{"compound": "GeSb2Se4", "system": "2D form", "method": "DFT (PBE)", "remark": "doubtful", "electron affinity [eV]": 5.61}
{"compound": "Sb2Se2Te", "system": "2D form, biaxial strain ε∥ = +2.25%", "method": "r2SCAN meta-GGA", "remark": "doubtful: it includes the strain energy of another functional's geometry", "strain energy per atom [meV per atom]": 0.099}
{"compound": "orthorhombic ordered SnZr0.5Ti0.5O3", "space_group": "Amm2", "method": "WC", "remark": "doubtful: it relaxed to a cell whose proportions differ from the given one's by over 8%", "orientationally averaged effective hole mass (harmonic average) [m₀]": 0.485}
{"compound": "orthorhombic Ti3CoPd2Ge3", "space_group": "Amm2", "system": "uniaxial strain ε = -2% along [001]", "method": "PET-MAD-S 1.6 (machine-learned potential)", "strain energy per atom [meV per atom]": 3.233, "σ (uniaxial, tension positive) [GPa]": -3.526}